First-principles data

Within DFT (r2SCAN), Mn2 Pd1 S4 in Fd-3m is found to have a wavelength (dip in reflectance) of 540 nm and a reflectance (dip in reflectance) of 33 %. Within DFT (r2SCAN), B2 In5 Pt6 in P-62m is found to have a wavelength (dip in reflectance) of 630 nm and a reflectance (dip in reflectance) of 48 %. Mo1 Rh1 V2 in P4/mmm was studied in DFT (r2SCAN), where its wavelength (dip in reflectance) equals 420 nm and its reflectance (dip in reflectance) equals 59 %. Ca1 Ge2 Li1 in Pnma was studied in DFT (r2SCAN), where its wavelength (dip in reflectance) equals 630 nm and its reflectance (dip in reflectance) equals 33 %. Within DFT (r2SCAN), Ag1 Sr1 in Pnma is found to have a wavelength (dip in reflectance) of 520 nm and a reflectance (dip in reflectance) of 58 %. Ca1 Sc2 Se4 Y1 in P2/m was studied in DFT (r2SCAN), where its wavelength (dip in reflectance) equals 480 nm and its reflectance (dip in reflectance) equals 6 %. Al3 Ge2 La3 Zn1 in P-62m was studied in DFT (r2SCAN), where its wavelength (dip in reflectance) equals 580 nm and its reflectance (dip in reflectance) equals 57 %. Au2 Ca2 Ga1 In3 in Cm was studied in DFT (r2SCAN), where its wavelength (dip in reflectance) equals 550 nm and its reflectance (dip in reflectance) equals 56 %. Within DFT (r2SCAN), SrRh2Si2 in I4/mmm is found to have a wavelength (dip in reflectance) of 480 nm and a reflectance (dip in reflectance) of 38 %. Within DFT (r2SCAN), N1 Sn2 Y4 in I4/mmm is found to have a wavelength (dip in reflectance) of 430 nm and a reflectance (dip in reflectance) of 33 %. Within DFT (r2SCAN), Y4Al2O in I4/mmm is found to have a wavelength (dip in reflectance) of 390 nm and a reflectance (dip in reflectance) of 36 %. Within DFT (r2SCAN), Cu2 Sc1 Y2 in P4/mbm is found to have a wavelength (dip in reflectance) of 470 nm and a reflectance (dip in reflectance) of 32 %. Within DFT (r2SCAN), Al8 Li2 Ni1 in P4/mmm is found to have a wavelength (dip in reflectance) of 490 nm and a reflectance (dip in reflectance) of 68 %. As2 Se1 Te1 Zr2 in Imm2 was studied in DFT (r2SCAN), where its wavelength (dip in reflectance) equals 460 nm and its reflectance (dip in reflectance) equals 40 %. Within DFT (r2SCAN), Au1 Ga1 Sn2 in R3m is found to have a wavelength (dip in reflectance) of 520 nm and a reflectance (dip in reflectance) of 70 %. Sc7In in Fm-3m was studied in DFT (r2SCAN), where its wavelength (dip in reflectance) equals 470 nm and its reflectance (dip in reflectance) equals 39 %.